DFT results

SrN6 (space group P2_1/m) / HSE06 / computed energy band gap 5.16 eV
tantalum monoarsenide (TaAs) (space group I4_1md), uniaxial strain ε = +1% along [100] / HSE06 / computed energy band gap 0.00 eV
LiCoLa2C (space group P4/mmm) / HSE06 / computed energy band gap 0.00 eV
Cd6S2SeTe3 (space group Cm), +2% biaxial strain parallel to (001), zero out-of-plane strain / HSE06 / computed energy band gap 1.20 eV
Al7PSb6 (space group I-4m2), +1% uniaxial strain along [100] / HSE06 / computed energy band gap 1.39 eV
Cu4TiSc (space group P4/mmm) / LDA / computed energy band gap 0.00 eV
In2Au4Ba3 (space group C2/m), uniaxial strain ε = -2.4% along [010] / r2SCAN / computed energy band gap 0.00 eV
Ga2Cu2Sr (space group P4/nmm) / PBEsol+U / computed energy band gap 0.00 eV
V2ScB6 (space group P6_3/mmc) / HSE06 / computed energy band gap 0.00 eV
Ge2Sn3C3 (space group Pm), uniaxial strain ε = -0.75% along [100] / r2SCAN / computed energy band gap 0.00 eV
ordered CuIn0.5Al0.5O2 (space group P2/m), +1% biaxial strain parallel to (100), zero out-of-plane strain / HSE06 / computed energy band gap 2.01 eV
CaLaSn4 (space group F-43m) / HSE06 / computed energy band gap 0.00 eV